When Pb substituting for Al (site 4 of 4) in Mo3Al8 (C2/m) (1 in 24) is calculated with r2SCAN+SOC (remark: doubtful: it includes the strain energy of another functional's geometry), the substitution energy is 3.3 eV.
We ran optB88-vdW on a (110) slab of Ag₅Zr₃ (roughly 7 angstroms thick) and found that its density of states within about 0.2 eV of the Fermi level is 0.793 states/eV per atom.
We ran PET-OMAD-S (machine-learned potential) on Pt₂Mo₂Ti₃Ta (I4mm, no. 107) and found that its shear modulus (Hill average) is 63.64 GPa, its Young's modulus (Hill average) is 172.0 GPa, its highest zone-centre vibration of the computed cell is 297.4 cm⁻¹, its energy of mixing from Ti2MoPt and Ta2MoPt in the P4/mmm structure is -8.925 meV/atom, its Poisson's ratio (Hill average) is 0.351 and its longitudinal speed of sound in a polycrystal is 4.793 km/s.
We ran r2SCAN on HfVBi (I4/mmm) (remark: doubtful: the cell and its end members may not have kept one structure) and found that its energy of mixing from V2Bi and Hf2Bi in the I4/mmm structure is -75.14 meV/atom.